Task: estimate the r2SCAN result for the (100) surface of LaSnSe (I4/mmm) (8.4 Å film).
Answer: electronic density of states near the Fermi level (within about 0.2 eV) 0.519 states/eV per atom

Q: What does HSE06 give for the (110) face of AuRu2Y3 (P4/mmm) (d_slab = 12.0 Å) (remark: doubtful)?
A: The electronic density of states near the Fermi level (within about 0.2 eV) is 0.515 states/eV per atom.

Task: estimate the r2SCAN result for the (100) face of PbTe3 (P4/nmm) (d_slab = 8.9 Å) (remark: doubtful).
Answer: electronic density of states near the Fermi level (within about 0.2 eV) 0.372 states/eV per atom

Q: What does MS-B86bl give for the (110) face of Al5PtIr4 (P4/mmm) (d_slab = 8.3 Å)?
A: The electronic density of states near the Fermi level (within about 0.2 eV) is 0.503 states/eV per atom.

Q: What does HSE06 give for Al2AuSc3 (P4/mmm)?
A: The electronic density of states near the Fermi level (within about 0.2 eV) is 0.448 states/eV per atom.

Task: estimate the HSEsol result for Rh2YB2C (I4/mmm).
Answer: electronic density of states near the Fermi level (within about 0.2 eV) 0.216 states/eV per atom

Task: estimate the WC result for Al3Co (P6_3/mmc).
Answer: electronic density of states near the Fermi level (within about 0.2 eV) 0.202 states/eV per atom

Q: What does PBEsol give for the (110) surface of SrY4In5 (P4/mmm) (5.3 Å film) (remark: doubtful)?
A: The electronic density of states near the Fermi level (within about 0.2 eV) is 0.759 states/eV per atom.

Q: What does HISS give for the (0001) face of CuAg8 (R-3) (d_slab = 6.9 Å) (remark: doubtful)?
A: The electronic density of states near the Fermi level (within about 0.2 eV) is 0.230 states/eV per atom.

Task: estimate the HSE06 result for the (110) surface of Au4Si (C2221) (14.0 Å film) (remark: doubtful).
Answer: electronic density of states near the Fermi level (within about 0.2 eV) 0.132 states/eV per atom

Q: What does r²SCAN+SOC give for the (110) surface of HfZr2TiN4 (P4mm) (4.5 Å film)?
A: The electronic density of states near the Fermi level (within about 0.2 eV) is 0.487 states/eV per atom.

Task: estimate the BEEF-vdW result for the (100) face of Sc3SiN (P4/mbm) (d_slab = 6.0 Å).
Answer: electronic density of states near the Fermi level (within about 0.2 eV) 1.217 states/eV per atom

Task: estimate the LDA result for a (001) thin film of In2CuLa (≈11-Å-thick layer with the outermost In substituted by Al, indices in the ordered crystal's lattice basis).
Answer: electronic density of states near the Fermi level (within about 0.2 eV) 0.683 states/eV per atom

Q: What does vdW-DF3-opt2 give for the (110) surface of MgYScAl (F-43m) (7.5 Å film)?
A: The electronic density of states near the Fermi level (within about 0.2 eV) is 0.897 states/eV per atom.

Q: What does HSE06 give for the (100) face of PtFe2Ta (I-4m2) (d_slab = 7.4 Å)?
A: The electronic density of states near the Fermi level (within about 0.2 eV) is 0.430 states/eV per atom, the spin polarization near the Fermi level is 4.38 % and the largest atomic spin magnetic moment is 3.329 μ_B.

Q: What does PBEsol+SOC give for the (100) face of InPd2Pu2 (P4/mbm) (d_slab = 11.1 Å) (remark: not the ground state)?
A: The electronic density of states near the Fermi level (within about 0.2 eV) is 2.965 states/eV per atom, the largest atomic spin magnetic moment is 5.045 μ_B and the largest magnitude of the atomic orbital moment μL is 2.745 μ_B.